tetragonal Sr₂MgAu₃As₄ (space group P4̄m2) by DFT (r2SCAN) => absorption of a small sphere in water (400 to 700 nm) 14 μm²/μm³, absorption of a small sphere in water (700 to 1350 nm) 9.0 μm²/μm³
orthorhombic La₃In₅ (space group Cmcm) by DFT (r2SCAN) => absorption of a small sphere in water (400 to 700 nm) 19 μm²/μm³, absorption of a small sphere in water (700 to 1350 nm) 5.5 μm²/μm³